Calculated properties

Mo3Hf (space group Immm, No. 71) by r²SCAN -> hyperbolic window width 0.00 eV, average interband dielectric loss factor ε″ over the 800–2500 nm band 52
AlRh6Ti (space group P4/mmm, No. 123) by r²SCAN -> hyperbolic window width 0.00 eV, average interband dielectric loss factor ε″ over the 800–2500 nm band 60